DFT results

crystal; space group; case; theory; remark; formation energy [eV]
SrZnB2O5; C2; Zn_i^0 defect, pure-element reservoirs, 27-atom supercell; HSE06; doubtful: it includes the strain energy of another functional's geometry; 2.71
NaAlPb2O6; R3; neutral Na-on-Al antisite, 40-atom cell, from the pure elements; PBEsol; -; 8.36
LaCrP2O8; P-3; H_i^0 defect, pure-element reservoirs, 36-atom supercell; WC; doubtful: it includes the strain energy of another functional's geometry; 1.35
Mg3LaRh8; Cm; Mg_Rh^0 defect (site 2 of 4), pure-element reservoirs, 36-atom supercell; r2SCAN; -; -0.18
ordered Sn0.25Ge0.75; R3m; V_Ge^0 defect (site 3 of 6), 32-atom cell, Ge-rich growth conditions; r2SCAN; -; 2.43
K2NaInSb2; Cmce; neutral In vacancy, 24-atom cell, from the pure elements; PBEsol; -; 2.76
Mg2Ir5ZnB2; P4/mbm; V_B^0 defect, pure-element reservoirs, 40-atom supercell; PET-OMat-S (machine-learned potential); -; 2.25
NbTi2Si3C6; P3m1; V_Nb^0 defect, pure-element reservoirs, 48-atom supercell; HSE06; doubtful: it includes the strain energy of another functional's geometry; 4.12
Ge2Bi2Te5; P1; V_Te^0 defect (site 6 of 10), pure-element reservoirs, 36-atom supercell; LAK; doubtful: it includes the strain energy of another functional's geometry; 0.64
Ga6P4AsSb; Pm; neutral P-on-Ga antisite (site 1 of 6), 24-atom cell, from the pure elements; r2SCAN+D4+SOC; doubtful; 2.78
NbSi4C5; I-4m2; Si_Nb^0 defect, pure-element reservoirs, 50-atom supercell; SCAN+rVV10; doubtful: it includes the strain energy of another functional's geometry; -1.81
BaCaZn2Sn2; P-3m1; V_Ba^0 defect, pure-element reservoirs, 24-atom supercell; HSE06; doubtful: it includes the strain energy of another functional's geometry; 3.45
Sr2PtNi3Sb4; P-4m2; V_Sb^0 defect (site 1 of 3), pure-element reservoirs, 30-atom supercell; HSE06; doubtful: it includes the strain energy of another functional's geometry; 1.44
Y4Sc2O9; C2/m; V_O^0 defect (next to 3 Sc and 1 Y), pure-element reservoirs, 30-atom supercell; HSE06; -; 6.44
Sc2Co6B; Fm-3m; V_Co^0 defect, pure-element reservoirs, 36-atom supercell; MACE-MPA-0 (machine-learned potential); -; 1.12
Sr2RuRhO6; R-3; H_i^0 defect, pure-element reservoirs, 30-atom supercell; HSE06; doubtful: it includes the strain energy of another functional's geometry; -0.20